{"formula": "Ba4SrTe5", "sg": "R-3m", "xc": "GGA-PBEsol", "volume per atom [Å^3/atom]": 40.6}